Calculated properties

| compound | space group | theory | remark | E_mix (ref. PtAu and NiAu, both R-3m) [meV/atom] |
|---|---|---|---|---|
| rhombohedral Au4PtNi3 | No. 166 | DFT-LDA | doubtful: it includes the strain energy of another functional's geometry | -2.734 |